revPBE+D3 predicts that chalcopyrite CuGaSe2 has a longitudinal velocity of sound of 4.39 km/s, a transverse speed of sound of 2.25 km/s and a Debye temperature of 267 K. Experiment gives it a Debye temperature of 275 K (chalcopyrite). optB88-vdW gives monoclinic Cu2GeS3 (Cc, #9) a longitudinal velocity of sound of 5.16 km/s, a transverse speed of sound of 2.70 km/s and a Debye temperature of 334 K. Measurements on Cu2GeS3 (Cc) find a longitudinal speed of sound of 5.66 km/s (298 K, ultrasonic) and a Debye temperature of 254 K (300 K). B3LYP gives Sr2Bi2O5 (Pnma, #62) (at the r2SCAN geometry) a computed min. direct gap of 3.73 eV. DFT (r2SCAN) predicts that A15 Cr3Si has a bulk modulus B_0 of 147 GPa.